DFT results

interstitial fluorine just below the scandium-terminated (010) surface of ScSi, axes c < a < b, the most weakly bound atom of an adsorbed layer of 10.3 F atoms/nm² (6 per cell), with the others left on the surface, most stable site 2.15 to 4.3 Å deep
functional: RPBE on rescaled rev-vdW-DF2 geometries
remark: the same calculation in rev-vdW-DF2 missed its lab check on pure metals
relative energy vs. surface F: 1.26 eV

subsurface interstitial F under the Co/Si-terminated CoSi(100) surface, the most weakly bound atom of an adsorbed layer of 5.1 F atoms/nm² (4 per cell), with the others left on the surface, most stable site 2.15 to 4.3 Å deep
functional: rev-vdW-DF2
remark: this method missed its lab check on pure metals; metastable, as a structure with a displaced host atom lies lower
relative energy vs. surface F: 5.37 eV

subsurface F interstitial in Si-terminated C49-TiSi2(021), axes a < c < b, the most weakly bound atom of an adsorbed layer of 9.8 F atoms/nm² (8 per cell), with the others left on the surface, most stable site 2.37 to 4.73 Å deep
functional: BEEF-vdW on rescaled rev-vdW-DF2 geometries
remark: the same calculation in rev-vdW-DF2 missed its lab check on pure metals; the real surface would probably be partly covered by its own adatoms
relative energy vs. surface F: 3.54 eV

interstitial F in the subsurface of Si/Ti-terminated TiSi(210), axes b < c < a, the most weakly bound atom of an adsorbed layer of 10.3 F atoms/nm² (10 per cell), with the others left on the surface, most stable site up to 2.15 Å deep
functional: r2SCAN+rVV10 on rescaled rev-vdW-DF2 geometries
remark: the same calculation in rev-vdW-DF2 missed its lab check on pure metals; metastable, as a structure with a displaced host atom lies over 1 eV lower; reference state: metastable, as a structure with a displaced host atom lies lower
relative energy vs. surface F: 2.42 eV

subsurface interstitial F under the ferromagnetic Co(0001) surface, the most weakly bound atom of an adsorbed layer of 10.5 F atoms/nm² (5 per cell), with the others left on the surface, most stable site 2.15 to 4.3 Å deep
functional: r2SCAN+rVV10 on rescaled rev-vdW-DF2 geometries
remark: the same calculation in rev-vdW-DF2 missed its lab check on pure metals; metastable, as a structure with a displaced host atom lies lower; reference state: metastable, as a structure with another adatom moved lies lower
relative energy vs. surface F: 3.84 eV